First-principles data

ωB97X-D3(BJ) gives the homogeneous gas-phase protolytic reaction between SiH$_3$N(CH$_3$)$_2$ and HBr producing SiH$_2$BrN(CH$_3$)$_2$ and H$_2$ a length of the newly formed Si–Br bond in the first product of 2.24 Å, a Mayer bond order (MBO) of the newly formed Si–Br bond in the first product of 1.09, a Hirshfeld atomic charge of silicon in product 1 of 0.35 e, a new H-H bond length (product 2) of 0.76 Å and a Mayer bond order between the two newly bonded H atoms of the second product of 1.00.
ωB97X-D3(BJ) predicts that the gas-phase protolysis SiCl4 + HBr → SiBrCl3 + HCl has a length of the newly formed Si–Br bond in the first product of 2.18 Å, a Mayer bond order (MBO) of the newly formed Si–Br bond in the first product of 1.25, a Hirshfeld atomic charge of silicon in product 1 of 0.32 e, a distance between the newly bonded H and Cl atoms in the second product of 1.28 Å and a Mayer bond order of the new H-Cl bond in the second product of 0.99.
ωB97X-D3(BJ) predicts that the gas-phase protolysis SiBr4 + (CH3)3CNH2 → SiBr3NHC(CH3)3 + HBr has a r(Si–Br) of the reacting bond in the first reactant of 2.18 Å, a Mayer bond order (MBO) of the reactive Si–Br bond in the first reactant of 1.26, a Hirshfeld charge of Si in the first reactant of 0.25 e, a d(H–N) of the reacting bond in the second reactant of 1.02 Å and a second-reactant Mayer bond order for the H–N bond that undergoes reaction of 0.99.